DFT results

Formula & Case & Functional & Remark & Result \\
\hline
a free-standing (110) film of 8 cation layers cut from cubic (fluorite, Fm-3m) CeO2 & with 1 H2O taken up on each face per 42 Å² cell & one-shot HSE06 on r2SCAN+rVV10 orbitals and geometries & not checked against measurements; sensitive to the arrangement of H; one-shot gaps come out too wide in this compound; the k-mesh can miss a band edge & electron affinity E_ea of the termination with the higher vacuum energy 2.47 eV; electron affinity (EA) on the lower-vacuum-level side 2.42 eV; computed band gap (counting any surface states) 4.35 eV \\
Pca2_1 HfO2 (011) slab in vacuum (8 cation layers) & polar axis c, with 1 × (O replaced by 2 Cl) on each face per 37 Å² cell & one-shot HSE06 on r2SCAN+rVV10 orbitals and geometries & not checked against measurements; it may have no barrier to the lower form; only metastable; the k-mesh can miss a band edge & electron affinity χ of the positively poled surface, referenced to the bulk conduction band minimum 2.53 eV; E_vac − E_CBM(bulk) at the negative polar face 3.92 eV \\
freestanding anatase (I41/amd) TiO2 (100) slab with 8 cation layers & 2×1 cell, with 2 × (O replaced by 2 F) on each face per 72 Å² cell & r2SCAN+rVV10 & not checked against measurements; the k-mesh can miss a band edge & E_ea relative to the bulk conduction-band edge (mean of both sides) 6.13 eV \\
a free-standing (001) film of 6 cation layers cut from monoclinic (P21/c) ZrO2 & with 2 NH3 taken up on each face per 27 Å² cell & r2SCAN+rVV10 & not checked against measurements; the lowest empty level may be a vacuum state; sensitive to the arrangement of H; the k-mesh can miss a band edge & electron affinity referenced to the mean vacuum level of the two surfaces 0.58 eV; computed band gap (counting any surface states) 3.88 eV \\
unsupported (011) nanosheet comprising 7 cationic layers of m-Hf0.5Zr0.5O2 (P21/c) & Hf and Zr in alternate planes, bare & one-shot HSE06 on r2SCAN+rVV10 orbitals and geometries & not checked against measurements; the k-mesh can miss a band edge & EA (bulk band edge, higher-vacuum-level surface) 2.01 eV; electron affinity from the bulk CBM at the surface with the lower vacuum level 1.61 eV \\
free-standing SnO2 in the rutile structure (P42/mnm, (100) slab, thickness = 2 cation layers) & bare & HSE06 on r2SCAN+rVV10 geometries & not checked against measurements; the k-mesh can miss a band edge & E_ea relative to the bulk conduction-band edge (mean of both sides) 6.22 eV \\
free-standing GeO2 in the rutile structure (P42/mnm, (101) slab, thickness = 7 cation layers) & bare & r2SCAN+rVV10 & not checked against measurements; the k-mesh can miss a band edge & E_ea relative to the bulk conduction-band edge (mean of both sides) 5.29 eV \\